DFT results

- cubic AlRu in Pm-3m, Ni-for-Ru substitution: DFT (r2SCAN) (remark: not checked against measurements) formation energy above that of the most favorable Ni site, at the Ru-rich extreme where the formation energy of a native defect falls to zero 0.00 eV, formation energy above that of the most favorable Ni site, at the Al-rich extreme where the formation energy of a native defect falls to zero 0.00 eV, formation energy relative to the most stable Ni site, at the midpoint of the chemical potential range 0.00 eV
- AlN with 18.8% cation-site Hf doping compensated by 6.25% cation-site vacancies in the layered-hexagonal (h-BN-type) phase, layers held planar, stress-free, one quasi-random Al36Hf9N48 cell: r²SCAN+rVV10 (remark: not checked against measurements) energy above the wurtzite phase 88.9 meV per formula unit
- an adlayer of AlF on Mo(111), 1.2 nm² cell: rev-vdW-DF2 WF at 13.3 per nm² 5.07 eV, mean Bader charge per adsorbate at 13.3 per nm² 0.39 e
- AbA-CaC-stacked bilayer of Janus H-MoSTe (S-Mo-Te, bottom to top) on MoSe2, sites lettered from the bottom, anions in capitals, strained to a common lattice: HSE06-D3(BJ) on r²SCAN+rVV10 geometries (remark: not checked against measurements; sensitive to the layer spacing, which this method didn't relax) relative energy with respect to AbA BcB stacking 12.95 meV per unit cell
- wurtzite OZn in P63mc, complex formed by a Cu-for-Zn substitution and a Zn monovacancy, charge -2, spin 1/2, about Cs symmetry, nucleus: Zn with 4 O at 1.88 to 2.01 Å, 3.16 Å from the atom with the most spin, mean of 2 alike: PBEsol on HSE06 geometries (remark: the isotropic part lacks core polarization) ⁶⁷Zn Fermi contact parameter a -6.37 MHz, ⁶⁷Zn anisotropic hyperfine constant b (A∥ = a + 2b) -0.91 MHz
- amorphous multicomponent oxide with In, Ga and Zn cations in a mole ratio of 1:2:1, Ga atom (bonded to 4 O; to 5 O without the defect; 2.62 Å from the defect) at an O vacancy (charge 0; the missing O was bonded to 3 Ga; nearest metals Ga at 1.5 Å, Ga at 1.7 Å, Ga at 2.6 Å, Ga at 3.4 Å and Zn at 3.4 Å): DFT (r2SCAN) (remark: such values missed their lab check; a learned potential made the glass) ⁷¹Ga QCC (C_Q) -13.7 MHz, asymmetry ηQ of the quadrupole coupling tensor 0.61
- amorphous multicomponent oxide with In, Ga and Zn cations in a mole ratio of 3:1:1, In atom (neighbours O at 2.01, 2.04, 2.06 and 2.16 Å; nearest metal Ga at 3.13 Å; 2.31 Å from the defect) at an O vacancy (charge +1; the missing O was bonded to 2 In and 1 Ga; nearest metals In at 1.7 Å, Ga at 2.0 Å, In at 2.3 Å, In at 3.0 Å and In at 3.4 Å): DFT (r2SCAN) (remark: not checked against measurements; a learned potential made the glass; it may ionize in a larger cell; this method's Ga and In couplings were 30 to 70% too small in two measured radicals; the isotropic part lacks core polarization; this form is never the stable one in HSE06) a_iso(¹¹⁵In) 236 MHz, weakest principal hyperfine coupling to the indium-115 nucleus 225 MHz, A_mid(¹¹⁵In) (hyperfine principal value of intermediate magnitude) 226 MHz, strongest principal hyperfine coupling to the indium-115 nucleus 257 MHz
- amorphous SiO2 with 4.1×10¹⁴ OH/cm², reaction O-H* + RuO4 → O-RuO3(OH)*, 1.45 nm² cell: optB88-vdW//r²SCAN+rVV10 (remark: r2SCAN+rVV10 missed its lab check on barriers; one patch of a glass that a learned potential made; the slab has a lower form) activation barrier from the adsorbed state 1.24 eV, transition-state energy relative to the separated reactants 0.53 eV
- adsorbate-free amorphous Al2O3, reaction Hf(MeCp)2Me(OMe) → Hf(MeCp)2(OMe)* + Me* (Hf(MeCp)2Me(OMe) = methoxo(methyl)bis(methylcyclopentadienyl)hafnium), 1.11 nm² cell: r²SCAN+rVV10 (remark: one patch of a glass that a learned potential made) Hf-O distance of the bond formed in the reaction, in the product geometry 2.02 Å, C-Al distance of the bond formed in the reaction, in the product geometry 1.99 Å
- anatase TiO2 in I41/amd, Ag on Ti's site: hybrid DFT (HSE06) (remark: a further charge may be stable) q_min (lowest stable charge state) -3 e
- W_1 on Au(111): r²SCAN+rVV10 (remark: the adatom is metastable, as it's lower once it enters or rearranges the surface) energy change for site exchange with a surface atom -2.149 eV
- (Ru_WV_S) pair in suspended monolayer 2H-WS2: dielectric-dependent range-separated hybrid r²SCAN (remark: such values missed their lab check) (0/+1) charge transition level above the VBM 0.66 eV, (0/+1) charge transition level below the CBM 2.27 eV, ε(+1/0) vs. vacuum -5.77 eV, (−1/0) charge transition level above the VBM 2.25 eV, (−1/0) charge transition level below the CBM 0.68 eV, ε(0/-1) vs. vacuum -4.19 eV